Task: estimate the BEEF-vdW result for a neutral aluminum-on-magnesium antisite defect (Al_Mg) in AlCuPdY₃Mg₃ [P3] (27-atom host supercell, chemical potentials taken from the elemental phases) (remark: doubtful: it includes the strain energy of another functional's geometry).
Answer: defect formation energy -0.6 eV

Q: What does DFT (r2SCAN) give for a neutral titanium-on-tantalum antisite defect (Ti_Ta) (site 1 of 2) in NbTa₂TiC₃ [R3m] (28-atom host supercell, chemical potentials taken from the elemental phases)?
A: The defect formation energy is -0.7 eV.

Task: estimate the mBEEF result for a neutral silicon vacancy defect (Vac_Si) (site 1 of 3) in ordered Si₀.₅Ge₀.₁₂₅Sn₀.₃₇₅ [Amm2] (32-atom host supercell, chemical potentials taken from the elemental phases) (remark: doubtful: it includes the strain energy of another functional's geometry).
Answer: defect formation energy 1.7 eV

Q: What does PET-OMat-S (machine-learned potential) give for a neutral hafnium vacancy defect (Vac_Hf) (site 2 of 2) in Zr₄Hf₃N₇ [C2/m] (42-atom host supercell, chemical potentials taken from the elemental phases)?
A: The defect formation energy is 2.8 eV.

Task: estimate the MS1 result for a neutral barium vacancy defect (Vac_Ba) (site 2 of 2) in Ti₂NbBa₃O₉ [P3̄m1] (30-atom host supercell, chemical potentials taken from the elemental phases) (remark: doubtful: it includes the strain energy of another functional's geometry).
Answer: defect formation energy 3.9 eV

Q: What does hybrid DFT (HSE06) give for a neutral scandium self-interstitial (Scᵢ) in PtScGe [Pnma] (24-atom host supercell, chemical potentials taken from the elemental phases) (remark: doubtful: it includes the strain energy of another functional's geometry)?
A: The defect formation energy is 2.4 eV.

Q: What does DFT (LDA) give for a neutral iodine vacancy defect (Vac_I) (next to 2 Ga, 3 K and 1 Na) in GaNaK₂I₄ [P2/m] (32-atom host supercell, chemical potentials taken from the elemental phases) (remark: doubtful: it includes the strain energy of another functional's geometry)?
A: The defect formation energy is 3.9 eV.

Task: estimate the DFT (r2SCAN) result for a neutral yttrium vacancy defect (Vac_Y) (14-fold site) in In₂NiY₆ [P6̄2m] (27-atom host supercell, chemical potentials taken from the elemental phases).
Answer: defect formation energy 2.1 eV

Task: estimate the TM result for a neutral phosphorus-on-palladium antisite defect (P_Pd) (4-fold site) in Pd₄La₂P₃ [C2] (36-atom host supercell, chemical potentials taken from the elemental phases) (remark: doubtful: it includes the strain energy of another functional's geometry).
Answer: defect formation energy 2.0 eV

Task: estimate the hybrid DFT (HSE06) result for a neutral Al-on-Cu antisite in Pt4Cu2Al9 [P-1] (30-atom cell, from the pure elements) (remark: doubtful: it includes the strain energy of another functional's geometry).
Answer: defect formation energy 1.2 eV

Q: What does hybrid DFT (HSE06) give for a neutral arsenic vacancy defect (Vac_As) (next to 1 Al and 3 In) in ordered In₀.₇₅Al₀.₂₅P₀.₆₂₅As₀.₃₇₅ [P1] (32-atom host supercell, chemical potentials taken from the elemental phases) (remark: doubtful: it includes the strain energy of another functional's geometry)?
A: The defect formation energy is 3.3 eV.

Q: What does SG4 give for a neutral yttrium-on-gallium antisite defect (Y_Ga) in ordered YGa₁.₅Al₁.₅ [R3̄m] (32-atom host supercell, chemical potentials taken from the elemental phases) (remark: doubtful: it includes the strain energy of another functional's geometry)?
A: The defect formation energy is 0.2 eV.